diamond cubic Si in Fd-3m, C on Si's site next to interstitial Cr, charge 0, Cs symmetry, local vibrational mode: the 2nd highest of 2 found about its light atoms
functional: PBEsol at r²SCAN's lattice
remark: further local modes may be missing
ω_harm (64-site cell, 1 k-point): 621 cm⁻¹